Simulation summary

1. Q³ α-cristobalite SiO₂(101) surface (4.9 SiOH nm⁻²), band of the bend of OH bonded to Si (mixed with the Si-O stretch of OH bonded to Si; motion of the slab's own bonds; one mode per cell) at the reacting site after the step Hf-O-H* + SiMe3(NMe2) → Hf-O-SiMe3* + HNMe2 (earlier: HfCl4 binds at O-H and loses Cl as HCl, then H2O replaces the grafted group's Cl with OH, releasing HCl (three times)), in-plane cell area of 1.6 nm²: rev-vdW-DF2 (remark: not checked against measurements; another conformer than in r2SCAN+rVV10; the product may have lower forms) IR band intensity per simulation cell (electric field along the surface normal) 110 km/mol